Simulation summary

Within HSE06 on r²SCAN geometries, an additional iridium atom in the amorphous GeS2 matrix (defect charge +1, ensemble average over cells) (remark: not checked against measurements; a learned potential made the glass; the guest binds to a flaw of the glass in some cells; a lower path may be missing) is found to have a migration barrier over 10 Å from the lowest-energy site of 3.09 eV.
Within r²SCAN, an extra manganese atom in CH2-bridged organosilicate glass (SiCOH) with a CH2 bridge fraction of 0.25 (defect charge 0, ensemble average over cells) (remark: not checked against measurements; the glass is a bond-switching model; a lower path may be missing) is found to have a migration barrier over 10 Å from the lowest-energy site of 2.30 eV.
an additional nickel atom in the amorphous LaAlO3 matrix (defect charge +2, ensemble average over cells) was studied in r²SCAN+rVV10 on r²SCAN geometries (remark: not checked against measurements; a learned potential made the glass; a lower path may be missing; an electronic state is unsure), where its migration barrier over 10 Å from the lowest-energy site equals 2.76 eV.
a surplus Mo atom in BPSG with three B and two P atoms per 14 Si atoms (defect charge +1, ensemble average over cells) was studied in r²SCAN+rVV10 on r²SCAN geometries (remark: not checked against measurements; the glass is a bond-switching model; an electronic state is unsure), where its migration barrier over 10 Å from the lowest-energy site equals 2.29 eV.
an additional Au atom in carbon-doped oxide (SiCOH) with one methyl per Si atom (defect charge 0, ensemble average over cells) was studied in HSE06 on r²SCAN geometries (remark: not checked against measurements; the glass is a bond-switching model; a saddle is unconfirmed; a lower path may be missing), where its migration barrier over 10 Å from the lowest-energy site equals 1.18 eV.
an additional zinc atom in the amorphous Na2Si2O5 matrix (defect charge +2, ensemble average over cells) was studied in r²SCAN+rVV10 on r²SCAN geometries (remark: not checked against measurements; a learned potential made the glass; a lower path may be missing), where its migration barrier over 10 Å from the lowest-energy site equals 1.75 eV.
a single Ag interstitial in H-free a-SiOC containing 9% C (defect charge +1, ensemble average over cells) was studied in PBEsol on r²SCAN geometries (remark: not checked against measurements; the glass is a bond-switching model), where its migration barrier over 10 Å from the lowest-energy site equals 0.72 eV.
Within r²SCAN, an additional molybdenum atom in the amorphous TeO2 matrix (defect charge +3, ensemble average over cells) (remark: not checked against measurements; a learned potential made the glass; a lower path may be missing; a saddle is unconfirmed) is found to have a migration barrier over 10 Å from the lowest-energy site of 4.15 eV.
an additional rhodium atom in the amorphous LaAlO3 matrix (defect charge 0, ensemble average over cells) was studied in r²SCAN (remark: not checked against measurements; a learned potential made the glass), where its migration barrier over 10 Å from the lowest-energy site equals 1.72 eV.
an additional potassium atom in the amorphous CaMgSi2O6 matrix (defect charge 0, ensemble average over cells) was studied in r²SCAN+rVV10 on r²SCAN geometries (remark: not checked against measurements; a learned potential made the glass; charge or spin leaves the guest in some cells; a lower path may be missing), where its migration barrier over 10 Å from the lowest-energy site equals 2.12 eV.
an extra Mo atom in amorphous ZnSnO3 (charge +5, mean over cells) was studied in PBEsol on r²SCAN geometries (remark: not checked against measurements; a learned potential made the glass; charge or spin leaves the guest in some cells; a saddle is unconfirmed; a lower path may be missing), where its migration barrier over 10 Å from the lowest-energy site equals 7.08 eV.
Within PBEsol on r²SCAN geometries, an additional iron atom in the amorphous InGaZnO4 matrix (defect charge +3, ensemble average over cells) (remark: not checked against measurements; a learned potential made the glass) is found to have a migration barrier over 10 Å from the lowest-energy site of 2.36 eV.